Task: estimate the DFT-LDA result for In substituting for Mo in A15 Mo3Ge [Pm-3n] (1 in 24) (remark: doubtful: it includes the strain energy of another functional's geometry).
Answer: substitution energy 2.8 eV

Task: estimate the r²SCAN result for a neutral Sn vacancy in SnSb3 [Pmm2] (32-atom cell).
Answer: average outward displacement of the defect's nearest neighbors 0.175 angstrom and displacement d_max of the most displaced host atom 0.421 angstrom